formula & symmetry & system & theory & remark & result & measured \\
\hline
AgMg$_{2}$NiSb$_{2}$ & I$\bar{4}$c2, tetragonal & - & GGA-PBE & - & magnetic moment 0.0 μB/atom & - \\
BaSnTi2O6 & Amm2 & - & GGA-PBEsol & without LO-TO splitting & highest zone-center phonon 808 cm-1 & - \\
CdSe & Fm$\bar{3}$m, cubic & +2.4% strain applied along the [111] axis & GGA-PBEsol & doubtful & density of states within about 0.2 eV of the Fermi level 0.169 states/eV per atom & - \\
Y2O3 & R-3c & on the lattice of In2O3 & GGA-PBEsol & - & calculated band gap 4.6 eV & unstrained Y2O3 (Ia-3): band gap = 5.5 eV \\